{"compound": "unsupported 6-cation-layer (001) slab cleaved from ferroelectric o-ZrO2 (Pca21)", "system": "polar axis c, with 1 × (O²⁻ added on the positive face and O²⁻ taken off on the negative face) per 27 Å² cell, faces named by its polarization as cut", "method": "r2SCAN+rVV10", "remark": "not checked against measurements; the film left that phase as it relaxed, and what it became depends on the search", "vertical distance from cation layer 1 to cation layer 2, counted from the surface with positive bound charge [Å]": 2.634, "vertical distance from cation layer 2 to cation layer 3, counted from the surface with positive bound charge [Å]": 2.629, "vertical distance from cation layer 3 to cation layer 4, counted from the surface with positive bound charge [Å]": 2.631, "vertical distance from cation layer 4 to cation layer 5, counted from the surface with positive bound charge [Å]": 2.642, "vertical distance from cation layer 5 to cation layer 6, counted from the surface with positive bound charge [Å]": 2.657}